DFT-PBEsol predicts that a neutral Ta vacancy defect in monoclinic TaNbO5 (Pm, no. 6) (28-atom simulation cell) (remark: doubtful: the moment doesn't fit the electron count, so bands are partly filled on this k-mesh) has a theoretical max. energy gap near E_F of 1.348 eV and a theoretical E_LUMO − E_HOMO of 0.000 eV. TPSS predicts that Al substituting for Si in β-silicon nitride (P63/m, no. 176) (on 1 of 12 sublattice sites) (remark: doubtful: the moment doesn't fit the electron count, so bands are partly filled on this k-mesh) has a total spin moment per cell of 0.778 Bohr magnetons and a maximum atom-resolved spin moment of 0.137 Bohr magnetons. DFT-HSE06 gives the (110) surface of gallium antimonide (GaSb) (slab thickness = 4.4 Å) an electron affinity χ of 3.61 eV. In experiments on the (110) surface of GaSb (F-43m), the electron affinity is 4.06 eV (single crystal, (110) face, photoelectric threshold minus gap). DFT-PBE gives alpha-yttrium trialuminide (0001) (slab thickness = 9.1 Å) a N(E) within ~0.2 eV of E_F of 0.682 states/eV per atom.